{"formula": "aniline adsorbed on amorphous SiO2 with 4.1 OH per nm²", "case": "intact molecule, surface coverage 0.69 nm^-2", "xc": "rev-vdW-DF2//r2SCAN+rVV10", "remark": "the same calculation in r2SCAN+rVV10 missed its lab check; one small patch, and a learned potential made the glass; the surface is metastable, as it has a lower form", "adsorption energy (negative if bound) [eV]": -1.03}